First-principles data

## near-interface oxygen vacancy in a-HfO$_{2}$/a-SiO$_{2}$, 5.5 angstroms inside the HfO$_{2}$ (amorphous) from interface 1
r²SCAN results
remark: one site in one model; the same calculation in HSE06 missed its lab check
(+1/0) charge transition level above the VBM of amorphous HfO$_{2}$: 3.61 eV

## defect complex V_O + 2 H near the heterointerface of an amorphous HfO$_{2}$ film on amorphous Al$_{2}$O$_{3}$, 0.1 angstroms inside the Al$_{2}$O$_{3}$ (amorphous) from interface 1
HSE results
remark: one site in one model; a nearby site is lower; a lower state of another sort isn't counted; this method missed its lab check
(+2/0) charge transition level above the VBM of amorphous HfO$_{2}$: 3.57 eV